First-principles data

1. cadmium telluride (R-3m, No. 166): PET-OMat-S+D3(BJ) (machine-learned potential) polycrystalline shear modulus in the Voigt-Reuss-Hill approximation 12.21 GPa, E_Hill 29.43 GPa, elastic constant C11 42.17 GPa, elastic constant C12 12.30 GPa, elastic constant C13 3.78 GPa, elastic constant C33 29.91 GPa [observed: CdTe (F-43m): shear modulus 14.2 GPa, Young's modulus 38.4 GPa]
2. WSiC2 (P6_3mc, No. 186): PET-OMAD-S (machine-learned potential) polycrystalline shear modulus in the Voigt-Reuss-Hill approximation 76.64 GPa, E_Hill 206.6 GPa, elastic constant C11 321.0 GPa, elastic constant C12 141.4 GPa, elastic constant C13 179.1 GPa, elastic constant C33 424.7 GPa
3. Ta7Cr6 (R-3m, No. 166): MACE-MPA-0 (machine-learned potential) polycrystalline shear modulus in the Voigt-Reuss-Hill approximation 57.70 GPa, E_Hill 158.9 GPa, elastic constant C11 309.9 GPa, elastic constant C12 180.3 GPa, elastic constant C13 173.4 GPa, elastic constant C33 274.6 GPa
4. Pb4BiSbBr2 (Imma, No. 74): SevenNet-l3i5 (machine-learned potential) polycrystalline shear modulus in the Voigt-Reuss-Hill approximation 6.26 GPa, E_Hill 17.39 GPa, maximum zone-centre phonon frequency ω_max of the modelled cell 81.57 cm^-1, ΔE vs. P2/m order 55.49 meV/atom, polycrystalline Poisson's ratio ν (Hill average) 0.388, vL (polycrystal) 2.089 km s⁻¹